Computed values

formula; system; method; remark; quadrupole coupling C_Q of ⁷¹Ga [MHz]
amorphous InGaZnO4 generated with a cooling rate of 270 K/ps; "Ga atom (bonded to 5 O; 3.94 Å from the defect) at an O vacancy holding two H (charge +2; as one H on metal and a hydroxyl; the missing O was bonded to 3 Zn; nearest metals Zn at 1.8 Å, Zn at 2.2 Å, Zn at 2.5 Å, Zn at 3.2 Å and In at 3.7 Å)"; HSE06 on r2SCAN geometries; "such values missed their lab check; a learned potential made the glass"; -10.0